RuCo2Ag (space group No. 156) (pressurized to 9 GPa) was studied in LDA, where its mean density of states in a window of roughly ±0.2 eV centred on E_F equals 0.950 states/eV per atom, its average band velocity magnitude at E_F equals 3.151 10⁵ m/s, its spin polarization near the Fermi level equals -1.79 % and its maximum local spin moment equals 1.586 μB.

Within r²SCAN, ZrPtGe (space group P-6m2) is found to have a mean density of states in a window of roughly ±0.2 eV centred on E_F of 0.363 states/eV per atom, an average band velocity magnitude at E_F of 5.650 10⁵ m/s and a ΔE relative to F-43m of 134.7 meV atom⁻¹.

Within r²SCAN, Sc2SbP (space group No. 194) is found to have a mean density of states in a window of roughly ±0.2 eV centred on E_F of 0.251 states/eV per atom.

Within HISS, Heusler ScCu2Ga (space group Fm-3m) is found to have a mean density of states in a window of roughly ±0.2 eV centred on E_F of 0.235 states/eV per atom and an average band velocity magnitude at E_F of 8.126 10⁵ m/s.

OsGa (space group No. 221) was studied in r2SCAN+rVV10, where its mean density of states in a window of roughly ±0.2 eV centred on E_F equals 0.687 states/eV per atom and its average band velocity magnitude at E_F equals 6.562 10⁵ m/s.

Within rSCAN, TaCo2P2 (space group No. 164) is found to have a mean density of states in a window of roughly ±0.2 eV centred on E_F of 0.510 states/eV per atom.

Hf4CB3 (space group No. 221) was studied in LDA, where its mean density of states in a window of roughly ±0.2 eV centred on E_F equals 0.410 states/eV per atom.

Within vdW-DF-cx, LaRhSn3 (space group No. 107) is found to have a mean density of states in a window of roughly ±0.2 eV centred on E_F of 0.367 states/eV per atom.

Within HSE06, V2TaSn (space group Cmcm) (-2.25% biaxial strain in the (001) plane) is found to have a mean density of states in a window of roughly ±0.2 eV centred on E_F of 0.535 states/eV per atom, an energy difference ΔE with respect to the unstrained lattice of 14.44 meV atom⁻¹ and an average in-plane stress (tensile positive) of -6.196 GPa.

Ge3SeS5 (space group R3) (on the lattice of Pt3SeS5) was studied in HSE06+D3(BJ) (remark: doubtful: it relaxed to a cell whose proportions differ from the given one's by over 8%), where its mean density of states in a window of roughly ±0.2 eV centred on E_F equals 0.067 states/eV per atom.

Pb2SiGe3 (space group No. 44) was studied in r²SCAN, where its mean density of states in a window of roughly ±0.2 eV centred on E_F equals 0.199 states/eV per atom.

Ti4C3 (space group No. 12) was studied in rVV10, where its mean density of states in a window of roughly ±0.2 eV centred on E_F equals 0.419 states/eV per atom.

Within HSE06, BaMg2ZnGa (space group No. 107) is found to have a mean density of states in a window of roughly ±0.2 eV centred on E_F of 0.485 states/eV per atom.

β-W-type Nb3In ((110) biaxial strain, ε_∥ = +1%, ε_⊥ = 0) was studied in LDA (VWN), where its mean density of states in a window of roughly ±0.2 eV centred on E_F equals 1.648 states/eV per atom.

MoIrNiZn (space group No. 119) (lattice fixed to that of TaIrNiZn) was studied in HSE06, where its mean density of states in a window of roughly ±0.2 eV centred on E_F equals 0.154 states/eV per atom, its spin polarization near the Fermi level equals 52.34 % and its maximum local spin moment equals 0.806 μB.

Within PBEsol, MoNiGe2 (space group No. 99) (lattice fixed to that of MoNiCu2) (remark: doubtful: the average over energy may be far from the value at the Fermi level itself, and can even change the other way) is found to have a mean density of states in a window of roughly ±0.2 eV centred on E_F of 0.541 states/eV per atom.